First-principles data

## IrLa4Zn3 [P4/mmm, tetragonal]
PET-OMat-S (machine-learned potential) results
volume per atom: 26 Å3/atom

## Pb6SSe4 [C2, monoclinic]
PET-OMat-S (machine-learned potential) results
Voigt–Reuss–Hill shear modulus: 14.35 GPa
E_VRH: 37.44 GPa
Γ-point frequency of the computational cell's topmost phonon branch: 169.3 cm⁻¹
mixing energy relative to Pb6S5 and Pb6Se5 in the C2/m structure: 4.391 meV per atom
νH: 0.304
polycrystalline longitudinal sound velocity: 2.550 km/s

## Pd3Pt [I4/mmm, tetragonal]
PBEsol results
computed band-gap energy: 0.0 eV

## baria [P63mc, hexagonal]
vdW-DF3-opt1 results
volume per atom: 24 Å3/atom